Relaxed structures from a DFT study of Ruddlesden-Popper Sr5Ti4O13 with 1 Al for Ti and 1 Nb for Ti in 2 formula units; lowest arrangement found, stress-free

They can include metastable forms, forms that only their symmetry keeps from distorting, and reference structures, such as a clean host or a free molecule. Many lattices were held, and may come from another functional. Learned potentials proposed many of the starting structures, and made any amorphous part.

A crystal, started in the Ruddlesden–Popper n = 4 structure (AlNbSr10Ti6O26), loosely relaxed in PBEsol with the lattice free:
{"group": "Amm2", "cell": {"a": 5.495, "b": 5.495, "c": 35.835}, "sites": [["Al", "2a", 0, 0, 0.5543], ["Nb", "2b", 0.5, 0, 0.0541], ["O", "2a", 0, 0, 0.2815], ["O", "2a", 0, 0, 0.3908], ["O", "2a", 0, 0, 0.5001], ["O", "2a", 0, 0, 0.6083], ["O", "2a", 0, 0, 0.7177], ["O", "2b", 0.5, 0, 0.109], ["O", "2b", 0.5, 0, 0.2187], ["O", "2b", 0.5, 0, 0.781], ["O", "2b", 0.5, 0, 0.8907], ["O", "2b", 0.5, 0, 0.9992], ["O", "8f", 0.2458, 0.2458, 0.5541], ["O", "8f", 0.2505, 0.2496, 0.9453], ["O", "8f", 0.2507, 0.2493, 0.8365], ["O", "8f", 0.2511, 0.2489, 0.1629], ["Sr", "2a", 0, 0, 0.1082], ["Sr", "2a", 0, 0, 0.2127], ["Sr", "2a", 0, 0, 0.7865], ["Sr", "2a", 0, 0, 0.8915], ["Sr", "2a", 0, 0, 0.9991], ["Sr", "2b", 0.5, 0, 0.2873], ["Sr", "2b", 0.5, 0, 0.3917], ["Sr", "2b", 0.5, 0, 0.4991], ["Sr", "2b", 0.5, 0, 0.6081], ["Sr", "2b", 0.5, 0, 0.7122], ["Ti", "2a", 0, 0, 0.3363], ["Ti", "2a", 0, 0, 0.447], ["Ti", "2a", 0, 0, 0.6622], ["Ti", "2b", 0.5, 0, 0.1654], ["Ti", "2b", 0.5, 0, 0.8345], ["Ti", "2b", 0.5, 0, 0.9433]]}

A crystal, started in the Ruddlesden–Popper n = 4 structure (AlNbSr10Ti6O26), loosely relaxed in PBEsol with the lattice free:
{"group": "C2", "cell": {"a": 5.487, "b": 35.909, "c": 5.487, "beta": 90.0}, "sites": [["Al", "2b", 0, 0.341, 0.5], ["Nb", "2a", 0, 0.8421, 0], ["O", "2a", 0, 0.0055, 0], ["O", "2a", 0, 0.1143, 0], ["O", "2a", 0, 0.2239, 0], ["O", "2a", 0, 0.7862, 0], ["O", "2a", 0, 0.8971, 0], ["O", "2b", 0, 0.2875, 0.5], ["O", "2b", 0, 0.3962, 0.5], ["O", "2b", 0, 0.5055, 0.5], ["O", "2b", 0, 0.6143, 0.5], ["O", "2b", 0, 0.7236, 0.5], ["O", "4c", 0.2272, 0.0599, 0.272], ["O", "4c", 0.228, 0.951, 0.7289], ["O", "4c", 0.228, 0.5599, 0.2271], ["O", "4c", 0.2289, 0.451, 0.772], ["O", "4c", 0.2435, 0.3424, 0.2511], ["O", "4c", 0.2456, 0.1687, 0.7465], ["O", "4c", 0.2461, 0.6686, 0.7547], ["O", "4c", 0.2488, 0.3424, 0.7435], ["Sr", "2a", 0, 0.2924, 0], ["Sr", "2a", 0, 0.3979, 0], ["Sr", "2a", 0, 0.5057, 0], ["Sr", "2a", 0, 0.6138, 0], ["Sr", "2a", 0, 0.7176, 0], ["Sr", "2b", 0, 0.0058, 0.5], ["Sr", "2b", 0, 0.1141, 0.5], ["Sr", "2b", 0, 0.2195, 0.5], ["Sr", "2b", 0, 0.7921, 0.5], ["Sr", "2b", 0, 0.8978, 0.5], ["Ti", "2a", 0, 0.0614, 0], ["Ti", "2a", 0, 0.1704, 0], ["Ti", "2a", 0, 0.9531, 0], ["Ti", "2b", 0, 0.4491, 0.5], ["Ti", "2b", 0, 0.5593, 0.5], ["Ti", "2b", 0, 0.6694, 0.5]]}

A crystal, started in the Ruddlesden–Popper n = 4 structure (AlNbSr10Ti6O26), relaxed in PBEsol with the lattice free:
{"group": "C2", "cell": {"a": 5.491, "b": 35.873, "c": 5.491, "beta": 90.0}, "sites": [["Al", "2a", 0, 0.5545, 0], ["Nb", "2b", 0, 0.0543, 0.5], ["O", "2a", 0, 0.2816, 0], ["O", "2a", 0, 0.3909, 0], ["O", "2a", 0, 0.5002, 0], ["O", "2a", 0, 0.6085, 0], ["O", "2a", 0, 0.7178, 0], ["O", "2b", 0, 0.1092, 0.5], ["O", "2b", 0, 0.2188, 0.5], ["O", "2b", 0, 0.7811, 0.5], ["O", "2b", 0, 0.8909, 0.5], ["O", "2b", 0, 0.9994, 0.5], ["O", "4c", 0.2278, 0.9454, 0.7712], ["O", "4c", 0.2287, 0.4454, 0.7278], ["O", "4c", 0.2323, 0.5543, 0.2593], ["O", "4c", 0.2407, 0.0543, 0.2323], ["O", "4c", 0.2457, 0.8366, 0.2471], ["O", "4c", 0.2464, 0.1631, 0.7514], ["O", "4c", 0.247, 0.3366, 0.2544], ["O", "4c", 0.2486, 0.6631, 0.7464], ["Sr", "2a", 0, 0.1085, 0], ["Sr", "2a", 0, 0.2129, 0], ["Sr", "2a", 0, 0.7866, 0], ["Sr", "2a", 0, 0.8915, 0], ["Sr", "2a", 0, 0.9995, 0], ["Sr", "2b", 0, 0.2874, 0.5], ["Sr", "2b", 0, 0.3916, 0.5], ["Sr", "2b", 0, 0.4995, 0.5], ["Sr", "2b", 0, 0.6084, 0.5], ["Sr", "2b", 0, 0.7125, 0.5], ["Ti", "2a", 0, 0.3364, 0], ["Ti", "2a", 0, 0.4472, 0], ["Ti", "2a", 0, 0.6624, 0], ["Ti", "2b", 0, 0.1656, 0.5], ["Ti", "2b", 0, 0.8347, 0.5], ["Ti", "2b", 0, 0.9435, 0.5]]}

A crystal, started in the Ruddlesden–Popper n = 4 structure (AlNbSr10Ti6O26), relaxed in r2SCAN+rVV10 with the lattice free:
{"group": "C2", "cell": {"a": 5.499, "b": 35.929, "c": 5.499, "beta": 90.0}, "sites": [["Al", "2b", 0, 0.5551, 0.5], ["Nb", "2a", 0, 0.0549, 0], ["O", "2a", 0, 0.0001, 0], ["O", "2a", 0, 0.1097, 0], ["O", "2a", 0, 0.2193, 0], ["O", "2a", 0, 0.7821, 0], ["O", "2a", 0, 0.8918, 0], ["O", "2b", 0, 0.2825, 0.5], ["O", "2b", 0, 0.3918, 0.5], ["O", "2b", 0, 0.5011, 0.5], ["O", "2b", 0, 0.6089, 0.5], ["O", "2b", 0, 0.7183, 0.5], ["O", "4c", 0.2388, 0.9463, 0.2603], ["O", "4c", 0.2396, 0.4463, 0.2388], ["O", "4c", 0.2416, 0.5549, 0.7494], ["O", "4c", 0.2478, 0.8375, 0.7492], ["O", "4c", 0.2484, 0.1635, 0.2495], ["O", "4c", 0.2491, 0.3375, 0.7523], ["O", "4c", 0.2494, 0.5549, 0.2584], ["O", "4c", 0.2495, 0.1635, 0.7517], ["Sr", "2a", 0, 0.288, 0], ["Sr", "2a", 0, 0.3925, 0], ["Sr", "2a", 0, 0.5002, 0], ["Sr", "2a", 0, 0.6089, 0], ["Sr", "2a", 0, 0.7132, 0], ["Sr", "2b", 0, 0.0002, 0.5], ["Sr", "2b", 0, 0.109, 0.5], ["Sr", "2b", 0, 0.2136, 0.5], ["Sr", "2b", 0, 0.7872, 0.5], ["Sr", "2b", 0, 0.8924, 0.5], ["Ti", "2a", 0, 0.166, 0], ["Ti", "2a", 0, 0.8356, 0], ["Ti", "2a", 0, 0.9443, 0], ["Ti", "2b", 0, 0.3374, 0.5], ["Ti", "2b", 0, 0.4481, 0.5], ["Ti", "2b", 0, 0.6628, 0.5]]}

A crystal, started in the Ruddlesden–Popper n = 4 structure (AlNbSr10Ti6O26), relaxed in LDA with the lattice free:
{"group": "C2", "cell": {"a": 5.439, "b": 35.559, "c": 5.439, "beta": 90.0}, "sites": [["Al", "2a", 0, 0.5545, 0], ["Nb", "2b", 0, 0.0544, 0.5], ["O", "2a", 0, 0.2815, 0], ["O", "2a", 0, 0.391, 0], ["O", "2a", 0, 0.5003, 0], ["O", "2a", 0, 0.6085, 0], ["O", "2a", 0, 0.718, 0], ["O", "2b", 0, 0.1094, 0.5], ["O", "2b", 0, 0.2191, 0.5], ["O", "2b", 0, 0.781, 0.5], ["O", "2b", 0, 0.8907, 0.5], ["O", "2b", 0, 0.9992, 0.5], ["O", "4c", 0.2242, 0.9453, 0.7749], ["O", "4c", 0.2251, 0.4454, 0.7241], ["O", "4c", 0.2273, 0.5543, 0.2634], ["O", "4c", 0.2366, 0.0544, 0.2273], ["O", "4c", 0.2449, 0.8366, 0.246], ["O", "4c", 0.2454, 0.1631, 0.7525], ["O", "4c", 0.246, 0.3366, 0.2551], ["O", "4c", 0.2475, 0.6631, 0.7454], ["Sr", "2a", 0, 0.1087, 0], ["Sr", "2a", 0, 0.213, 0], ["Sr", "2a", 0, 0.7865, 0], ["Sr", "2a", 0, 0.8912, 0], ["Sr", "2a", 0, 0.9994, 0], ["Sr", "2b", 0, 0.2874, 0.5], ["Sr", "2b", 0, 0.3914, 0.5], ["Sr", "2b", 0, 0.4995, 0.5], ["Sr", "2b", 0, 0.6087, 0.5], ["Sr", "2b", 0, 0.7126, 0.5], ["Ti", "2a", 0, 0.3364, 0], ["Ti", "2a", 0, 0.4471, 0], ["Ti", "2a", 0, 0.6624, 0], ["Ti", "2b", 0, 0.1657, 0.5], ["Ti", "2b", 0, 0.8347, 0.5], ["Ti", "2b", 0, 0.9435, 0.5]]}
